Computed values

We ran r2SCAN meta-GGA on Al4As5In8P6Sb (No. 8) and found that its mean atomic volume is 25.7 A^3/atom. When orthorhombic antiperovskite Ba3OSi is calculated with HSE06 hybrid DFT, the mean atomic volume is 30.8 A^3/atom.